Simulation summary

PET-MAD-S 1.6 (machine-learned potential) run on monoclinic ordered Ta₀.₂₅Nb₀.₇₅Ga (space group #8) finished: transverse speed of sound in a polycrystal = 2.785 km/s, elastic Debye temperature = 363.8 K